CuCdGaS3 in Cm was studied in r2SCAN, where its principal EFG component Vzz at the Cu site equals 2.07 ×10²¹ V/m², its Cu-site field-gradient asymmetry parameter equals 0.51, its modulus of the copper nuclear quadrupole coupling e²Qq/h equals 11.0 MHz, its highest Cu NQR frequency equals 5.74 MHz, its principal EFG component Vzz at the Cd site equals -4.27 ×10²¹ V/m² and its Cd-site field-gradient asymmetry parameter equals 0.01. Within r2SCAN, Pd4BiAs in P21/m is found to have an atomic volume of 17.4 Å³ per atom. Within r2SCAN, KFeScS3 in P21/m is found to have a Fe–S nearest-neighbor distance of 2.28 Å, a Sc–S nearest-neighbor distance of 2.53 Å and a K–S nearest-neighbor distance of 3.16 Å. Within r2SCAN+rVV10, C12H13CdNO6S2 in P21 is found to have a C44 of 7.4 GPa, a C55 of 5.2 GPa, a C66 of 2.8 GPa, a C15 of 0.5 GPa, a C25 of 0.4 GPa and a C35 of 0.3 GPa.